First-principles data

Sr<sub>2</sub>CaTi<sub>3</sub>O<sub>9</sub> (#123), P = 6 GPa / DFT-HSE06 / calculated minimum direct band gap: 3.808 eV
hcp magnesium metal (#194), -3.6% (11-20) biaxial strain, out-of-plane dimension fixed / MEAM (force field) / lowest zone-center optical phonon frequency (negative if imaginary): 146.6 1/cm
FeCuPdNi (#25) / DFT-PBE / mean atomic volume: 12.7 Å3/atom
KTlAl<sub>2</sub>F<sub>8</sub> (#65) / vdW-DF-cx / mean atomic volume: 13.6 Å3/atom